DFT results

* monoclinic ZrO2 [P21/c], Be migration by the interstitial mechanism, path: the lowest for long-range travel along one line, charge +2: r²SCAN (remark: it may have changed its form; not checked against measurements) migration energy Em at ΔV/V0 = +1.5% (hydrostatic) 0.546 eV, migration energy at -2% biaxial strain in the (001) plane 0.566 eV